Crystal; Symmetry; Case; Theory; Remark; Highest-frequency Γ mode without LO–TO splitting [cm^-1]
AlB2-type tantalum diboride; #191; +3.6% uniaxial strain along [11-20]; DFT-PBEsol; without LO-TO splitting; 800
Ta₃TiW₂C₃; #156; -; DFT-PBEsol; without LO-TO splitting; 687
LiZrRhSi; F-43m; -; WC; without LO-TO splitting; 425
Sr₃Al₂Cd₄; #12; -; PET-OMat-S (machine-learned potential); without LO-TO splitting; 227
TiRu; #221; on the lattice of TiCo; MACE-MPA-0 (machine-learned potential); without LO-TO splitting; 258
C₁₀H₆Tl₂F₄N₄; #12; at 3 GPa; r2SCAN+D3(BJ); without LO-TO splitting; 3291
Tl₄Bi₃Sb; #139; -; DFT-HSE06; without LO-TO splitting; 79
ordered GaTe₀.₅Se₀.₅; #164; -; PET-OMAD-S+D3(BJ) (machine-learned potential); without LO-TO splitting; 295